Calculations on SbTeI [No. 12] (geometry: r2SCAN-rVV10) with G0W0 from HSE06 yield a computed bandgap energy of 1.48 eV. Experiment gives SbTeI (phase not stated) an optical gap of 1.28 eV (in the basal plane, E perpendicular to c). Calculations on stibnite Sb₂S₃ with vdW-DF3-opt2 yield a computed bandgap energy of 1.22 eV. As measured, it has a band gap of 1.7 eV (orthorhombic, 300 K). Calculations on Fe₂BP₃O₁₂ [No. 176] with HSEsol yield a computed bandgap energy of 4.15 eV. Calculations on AgPdI₃O₉ [No. 2] (structure relaxed at the r²SCAN level) with GLLB-SC yield a computed bandgap energy of 2.98 eV. With DD-RSH-CAM, we obtain for ZnHoCsTe₃ [No. 63] (geometry: r2SCAN-rVV10) (remark: 4f levels left out) a computed bandgap energy of 2.43 eV. In the lab, it shows a band gap of 2.12 eV (approximate value). Calculations on beta-SrCN2 [R-3m] (on the r2SCAN structure) with DD-RSH-CAM with spin-orbit coupling yield a computed bandgap energy of 5.96 eV. Calculations on PbFe12O19 [P63/mmc] with r2SCANh yield a computed bandgap energy of 2.28 eV. When it is measured, the band gap is 2.3 eV (n-type electrode). With QSGW, we obtain for chalcopyrite CdSnP2 [I-42d] (on the r2SCAN+rVV10 structure) a computed bandgap energy of 1.32 eV. As measured, CdSnP2 (I-42d) has a band gap of 1.17 eV (chalcopyrite, 298 K, direct).